FeScRuO5 (space group P21/c) / r2SCAN+U / density ρ: 5.27 g/cm^3 / formation energy ΔEcp relative to the most competing phases: 63 meV/atom
tetragonal BiCoO3 (space group P4mm, tetragonal) / r²SCAN / density ρ: 8.00 g/cm^3 / formation energy ΔEcp relative to the most competing phases: 45 meV/atom / atomization energy per atom: 4.37 eV atom⁻¹
FeAs2O4 (space group P4_2/mbc, tetragonal) / r2SCAN+U+rVV10 / density ρ: 4.46 g/cm^3
Sr2TiGeO6 (space group I41/amd) / r²SCAN / density ρ: 5.67 g/cm^3 / formation energy ΔEcp relative to the most competing phases: 19 meV/atom / atomization energy per atom: 5.87 eV atom⁻¹